Calculated properties

With PET-OMat-S (machine-learned potential), we obtain for the (110) surface of V4Mo5 in I4/mmm (6.5 Å film) a specific surface energy of 2.72 J m-2.
With HSE06, we obtain for Fe substituting for Ga in hexagonal YGaO3 in P63cm (1 in 6) (remark: doubtful) a calculated largest Eg near the Fermi energy of 3.649 eV.
With PBEsol, we obtain for the (110) surface of IrRhZnAl in No. 216 (d_slab = 4.2 Å) a vacuum work function of 4.94 eV.
Calculations on the (11-20) surface of Si4C in No. 166 (d_slab = 5.2 Å) with AM05 yield a density of states within about 0.2 eV of the Fermi energy of 0.194 states/eV per atom.
Calculations on neutral O at an interstitial site in Cs2ZnS2 in No. 72 (30-atom supercell, referenced to the pure elements) with PBEsol yield an E_f of -1.06 eV.
With HSEsol, we obtain for Sc6Ru5Sn in No. 71 a calculated band gap Eg of 0.00 eV.
Calculations on YNiSn in No. 157 with v2-sregTM yield a density of states within about 0.4 eV of the Fermi energy of 0.451 states/eV per atom.
With LDA, we obtain for the (110) surface of YScN2 in No. 141 (d_slab = 6.6 Å) an ionization potential (IP) of 3.45 eV.
Calculations on Mo on the Si site in magnesium orthosilicate in No. 36 (substitution level 1/6) with HSE06 yield a calculated largest Eg near the Fermi energy of 2.063 eV, a calculated highest occupied to lowest unoccupied eigenvalue gap of 2.063 eV and a cell spin magnetic moment of 2 μB. Experiment gives undoped Mg2SiO4 (forsterite, Pnma) an optical gap of 7.5 eV (single crystal, onset of absorption, possibly excitonic, band gap may be higher, optical transmission).
Calculations on Ru on the Ti site (6-fold site) in ε-titanium monoxide (substitution level 1/18) with PBEsol yield a density of states within about 0.4 eV of the Fermi energy of 0.232 states/eV per atom.
Calculations on a neutral missing Se atom (site 1 of 3) in HfTaSe3Te in No. 156 (24-atom supercell, referenced to the pure elements) with HSE06+D3(BJ) (remark: doubtful: it includes the strain energy of another functional's geometry) yield an E_f of 4.45 eV.
Calculations on C substituting for N in InGaNAs in Pmc21 (1 in 8) with r2SCAN yield a ΔE_sub of 2.28 eV.
Calculations on Ba2PtAuAl4 in No. 38 with HSE06 yield a density of states within about 0.2 eV of the Fermi energy of 0.437 states/eV per atom.
Calculations on NbRh in No. 51 with r2SCAN yield a density of states within about 0.4 eV of the Fermi energy of 0.862 states/eV per atom.
With SCAN+rVV10, we obtain for Br on the Se site (site 5 of 5) in ordered TaPtSe2.5Te1.5 in No. 156 (substitution level 1/20) a density of states within about 0.4 eV of the Fermi energy of 0.387 states/eV per atom.
With optB86b-vdW, we obtain for the (111) surface of Ca2Rh in Fm-3m (3.9 Å film) a vacuum work function of 2.84 eV.